DFT results

Within r2SCAN, the (11-20) Ba2MgAu6Al surface in R-3m, No. 166 (film thickness 10.3 Å) is found to have a specific surface energy of 0.7 J/m2.
Within LDA, the (100) InAlAsSb surface in Pmmn, No. 59 (film thickness 7.5 Å) (remark: doubtful: it includes the strain energy of another functional's geometry) is found to have a specific surface energy of 0.6 J/m2.
the (11-20) ZnAlAsSe surface in R3m, No. 160 (film thickness 8.0 Å) was studied in LAK (remark: doubtful: it includes the strain energy of another functional's geometry), where its specific surface energy equals 0.7 J/m2.
the (11-20) PbMn2Cl6 surface in P-31m, No. 162 (film thickness 6.4 Å) was studied in r2SCAN+rVV10 (remark: doubtful: it includes the strain energy of another functional's geometry), where its specific surface energy equals 0.3 J/m2.
Within BEEF-vdW, the (110) Y3Cu4Zn2 surface in C2/m, No. 12 (film thickness 11.6 Å) (remark: doubtful: it includes the strain energy of another functional's geometry) is found to have a specific surface energy of 1.2 J/m2.
the (110) TiVC surface in I-42d, No. 122 (film thickness 9.7 Å) was studied in WC (remark: doubtful: it includes the strain energy of another functional's geometry), where its specific surface energy equals 3.3 J/m2.
Within rev-vdW-DF2, the (100) CaZn2AlSi surface in I-4m2, No. 119 (film thickness 10.0 Å) (remark: doubtful: it includes the strain energy of another functional's geometry) is found to have a specific surface energy of 1.0 J/m2.
The (10-10) surface of Mg3La3AuIn2 in P-62m (13.3 Å film) was studied in BLYP (remark: doubtful: it includes the strain energy of another functional's geometry), where its specific surface energy equals 0.8 J/m2.
The (100) surface of Ti4MoN4 in I4/m (6.6 Å film) was studied in PET-MAD-S 1.6 (machine-learned potential), where its specific surface energy equals 2.5 J/m2.
the (010) Ba5Bi2O2 surface in C2/m, No. 12 (film thickness 8.3 Å) was studied in N12 (remark: doubtful: it includes the strain energy of another functional's geometry), where its specific surface energy equals 0.4 J/m2.
Within MACE-MPA-0 (machine-learned potential), the (010) surface of Ca2MgO3 in Immm (11.6 Å film) is found to have a specific surface energy of 0.6 J/m2.
Within r2SCAN+rVV10, the (010) AgAl3 surface in Pmmn, No. 59 (film thickness 8.0 Å) (remark: doubtful: it includes the strain energy of another functional's geometry) is found to have a specific surface energy of 1.3 J/m2.
the (010) In5P2Sb3 surface in Immm, No. 71 (film thickness 11.5 Å) was studied in r2SCAN+SOC (remark: doubtful: it includes the strain energy of another functional's geometry), where its specific surface energy equals 0.2 J/m2.
the (110) half-Heusler TiRhSb surface (film thickness 6.4 Å) was studied in BEEF-vdW, where its specific surface energy equals 1.5 J/m2.
The (11-20) surface of FeCo4Ni2 in R3m (3.7 Å film) was studied in r2SCAN, where its specific surface energy equals 2.5 J/m2.
Within optB86b-vdW, the (11-20) surface of Pt2PdTe6 in P-31m (10.5 Å film) (remark: doubtful: it includes the strain energy of another functional's geometry) is found to have a specific surface energy of 0.8 J/m2.